Computed values

Compound	Space group	System	Functional	Remark	Result
Si-site N complexed with H in the vicinity of the Si(001)–Si<sub>3</sub>N<sub>4</sub> interface	-	2.1 angstroms inside the silicon from interface 1	HSE06	one site in one model; includes a wider rearrangement of the stack; not checked against measurements	E(products) − E(reactants) for passivation by atom exchange with molecular H<sub>2</sub>, with ε<sub>F</sub> at silicon midgap -1.23 eV
vanadium disilicide (VSi<sub>2</sub>)	P6<sub>2</sub>22	B hopping between interstitial positions	PBEsol on rescaled r²SCAN geometries	not checked against measurements; reaching this path from the most stable site may cost more	migration energy for three-dimensional diffusion excluding zero-point energy 2.30 eV; 3D diffusion barrier with r2SCAN zero-point correction 2.26 eV